## CaIn$_{2}$P$_{2}$ (P6$_{3}$/mmc)
r2SCAN+rVV10 results
density: 4.49 g/cm3
energy above the convex hull of competing phases: -68 meV per atom
energy of cohesion: 3.69 eV per atom

## Ce$_{2}$Rh$_{3}$Bi$_{5}$ (Cmc2$_{1}$)
DFT (r2SCAN) results
density: 11.11 g/cm3
energy above the convex hull of competing phases: 58 meV per atom
energy of cohesion: 4.12 eV per atom
N(E$_{F}$): 0.45 per eV per atom

## Li$_{3}$LaP$_{2}$ (P$\bar{3}$m1)
DFT (r2SCAN) results
density: 3.43 g/cm3
energy above the convex hull of competing phases: -17 meV per atom
energy of cohesion: 3.73 eV per atom

## RhIr$_{7}$ (Fm$\bar{3}$m)
DFT (r2SCAN) results
density: 21.25 g/cm3
energy above the convex hull of competing phases: 3 meV per atom
energy of cohesion: 6.92 eV per atom
N(E$_{F}$): 0.92 per eV per atom

## NaTl3Se4 (P4/mcc)
DFT (r2SCAN) results
density: 7.09 g/cm3
energy above the convex hull of competing phases: 13 meV per atom
energy of cohesion: 2.70 eV per atom

## ScAlO$_{3}$ perovskite
DFT (r2SCAN) results
density: 4.29 g/cm3
energy above the convex hull of competing phases: 15 meV per atom
energy of cohesion: 6.80 eV per atom
measured: density 4.28 g/cm³ (perovskite)

## Si16OS31 (C2)
B3LYP results
density: 2.13 g/cm3
energy above the convex hull of competing phases: 81 meV per atom

## CaSc2Cu9 (R-3m)
DFT (r2SCAN) results
density: 6.62 g/cm3
energy above the convex hull of competing phases: 22 meV per atom
energy of cohesion: 3.93 eV per atom
N(E$_{F}$): 0.65 per eV per atom

## Mg$_{2}$SiO$_{4}$ (Cmc2$_{1}$)
DFT (r2SCAN) results
density: 3.85 g/cm3
energy above the convex hull of competing phases: 208 meV per atom
energy of cohesion: 5.65 eV per atom
measured: Mg2SiO4 (phase not stated): density 3.21 g/cm³ (orthorhombic)

## Ti15IrSi16 (Cm)
DFT (r2SCAN) results
density: 4.82 g/cm3
energy above the convex hull of competing phases: 59 meV per atom
energy of cohesion: 5.49 eV per atom
N(E$_{F}$): 0.45 per eV per atom

## LiAg$_{3}$ (Pm$\bar{3}$m)
DFT (r2SCAN) results
density: 8.30 g/cm3
energy above the convex hull of competing phases: 6 meV per atom
energy of cohesion: 2.66 eV per atom
N(E$_{F}$): 0.28 per eV per atom

## ordered Sc$_{0.125}$Ga$_{0.875}$N (Cm)
DFT (r2SCAN) results
density: 5.70 g/cm3
energy above the convex hull of competing phases: 71 meV per atom
energy of cohesion: 4.66 eV per atom